BaMgAgSn2 (I-4m2) by r2SCAN → electrons per atom (filled shells, Ba 5p) 6.0, band centre from the Fermi level (filled shells, Ba 5p) -13.82 eV, electrons per atom (filled shells, Ag 4d) 9.8, band centre from the Fermi level (filled shells, Ag 4d) -4.82 eV, electrons per atom (filled shells, Sn 5s) 1.6, band centre from the Fermi level (filled shells, Sn 5s) -7.39 eV
AlCa$_{2}$Ga$_{3}$Zn$_{4}$ (P-4m2, tetragonal) by r2SCAN → electrons per atom (filled shells, Zn 3d) 9.9, band centre from the Fermi level (filled shells, Zn 3d) -7.54 eV, electrons per atom (filled shells, Ga 4s) 1.5, band centre from the Fermi level (filled shells, Ga 4s) -6.46 eV, electrons per atom (filled shells, Ga 4p) 3.3, band centre from the Fermi level (filled shells, Ga 4p) -2.53 eV
Ag$_{4}$Ba$_{2}$In$_{3}$Mg (P-4m2, tetragonal) by r2SCAN → electrons per atom (filled shells, Ba 5p) 6.0, band centre from the Fermi level (filled shells, Ba 5p) -13.87 eV, electrons per atom (filled shells, Ag 4d) 9.8, band centre from the Fermi level (filled shells, Ag 4d) -5.00 eV, electrons per atom (filled shells, In 5s) 1.6, band centre from the Fermi level (filled shells, In 5s) -5.40 eV
In$_{7}$La$_{3}$Pd$_{4}$ (C2/m, monoclinic) by r2SCAN → electrons per atom (filled shells, La 5d) 2.1, band centre from the Fermi level (filled shells, La 5d) -2.32 eV, electrons per atom (filled shells, La 4f) 0.2, band centre from the Fermi level (filled shells, La 4f) -1.66 eV, electrons per atom (filled shells, Pd 4d) 9.3, band centre from the Fermi level (filled shells, Pd 4d) -3.21 eV
Fe$_{3}$NbO$_{14}$Si$_{2}$Sr$_{3}$ (P321, trigonal) by r²SCAN+U → electrons per atom (filled shells, Fe 3d) 5.7, band centre from the valence band top (filled shells, Fe 3d) -5.18 eV, electrons per atom (filled shells, Nb 4d) 2.5, band centre from the valence band top (filled shells, Nb 4d) -3.64 eV, electrons per atom (filled shells, Si 3p) 0.9, band centre from the valence band top (filled shells, Si 3p) -3.82 eV
K2TlInCl4 (P2/m) by r²SCAN+rVV10 → electrons per atom (filled shells, K 3p) 6.0, band centre from the valence band top (filled shells, K 3p) -12.40 eV, electrons per atom (filled shells, Tl 6s) 1.9, band centre from the valence band top (filled shells, Tl 6s) -3.58 eV, electrons per atom (filled shells, Tl 6p) 0.8, electrons per atom (filled shells, In 5s) 1.9
IrSbSc$_{4}$ (P2$_{1}$/m, monoclinic) by r2SCAN → electrons per atom (filled shells, Sc 3d) 1.9, band centre from the Fermi level (filled shells, Sc 3d) -1.96 eV, electrons per atom (filled shells, Ir 5d) 8.1, band centre from the Fermi level (filled shells, Ir 5d) -3.16 eV, electrons per atom (filled shells, Sb 5s) 1.6, band centre from the Fermi level (filled shells, Sb 5s) -10.25 eV
Sc4TeSe3 (Pmmm) by r2SCAN → electrons per atom (filled shells, Se 4p) 4.8, band centre from the Fermi level (filled shells, Se 4p) -5.26 eV